| crystal | system | functional | remark | result |
|---|---|---|---|---|
| fourth transition state in the aqueous cleavage of the Ge-Ge bond of Ge(OH)2F-GeH3 (a cluster model of germanium) by F⁻ | 3 further explicit waters, etchant at 1 mol/L, associative path; at this point: 2 H transfers | ωB97M-V/SMD//B3LYP-D4 | - | q_IAO(central Ge) 1.82 e; partial charge on the leaving germanium from intrinsic atomic orbital analysis -0.33 e |
| reaction IrCp(CO)2* → IrCp(CO)* + CO* on Ir(211) precovered with 5.5 H per nm² | surface cell area 1.82 nm² | r2SCAN+rVV10//rev-vdW-DF2 | the same calculation in rev-vdW-DF2 missed its lab check on clean surfaces' barriers; an adsorbate's ring lies on the surface, and has nearly left its metal | activation energy (Ea) relative to the adsorbed reactant state 0.08 eV |